Calculated properties

compound & case & theory & remark & stable charge across the gap of 4H-SiC [e] \\
\hline
Si dangling bond (backed by three C) with added OH near the interface of SiO2 on the polar faces of 4H-SiC & 4H-SiC(0001) Si-face/SiO$_2$, interface no. 1, 0.8 Å on the semiconductor side & HISS & one site in one model; shallow levels aren't counted; a lower structure may be missing & 0.00 \\